DFT results

r2SCAN+rVV10 run on amorphous Na₂Si₂O₅ network, one H2O molecule, at one cell's bottleneck, in a ring of 4 Na, 2 Si and 6 O atoms, centred 0.4 Å from the nearest atom of the undisturbed glass, closest contact H to O 1.60 Å, at the transition state (remark: a learned potential made the glass; bonds of the glass change; for the intact gas, which may also react with the glass; a lower path may be missing) finished: sum of the net Bader charges of the molecule's atoms = -0.08 e, internuclear distance of the longest bond in the molecule = 0.989 Å, max. glass-atom displacement = 1.77 Å, strain energy E_strain of the host glass = 0.96 eV